Simulation summary

| Compound | Functional | Remark | Result |
|---|---|---|---|
| F atom transfer from adsorbed AlCl2F to the Al-terminated Al3Ta(110) surface, leaving AlCl2* | rev-vdW-DF2 | - | dTS(Al-F), breaking bond 2.55 Å; ν_imag of the transition state (magnitude, slab frozen) 108 cm⁻¹; net QTAIM charge on the adsorbate in the transition state -1.30 e; ZPE correction to the forward barrier -0.03 eV |
| the reaction AlF* + H* → Al* + HF* on Al-terminated γ-TiAl(110) | rev-vdW-DF2 | the saddle has no imaginary mode on a rigid slab | dTS(Al-F), breaking bond 2.33 Å; fluorine-hydrogen distance in the activated complex (bond being formed) 0.98 Å; net QTAIM charge on the adsorbate in the transition state -0.37 e; ZPE correction to the forward barrier 0.02 eV |